DFT results

Within ωB97M-V//ωB97X-D3(BJ), gaseous AlMe2(iBu) (name: isobutyldimethylaluminium) is found to have a C(2p) character of the hole left by vertical ionisation of 78 %, an Al(3p) character of the hole left by vertical ionisation of 8 %, a H(1s) character of the hole left by vertical ionisation of 7 %, a C(2s) character of the hole left by vertical ionisation of 4 % and a hole-orbital RMS radius (vertical ionisation) of 2.0 Å.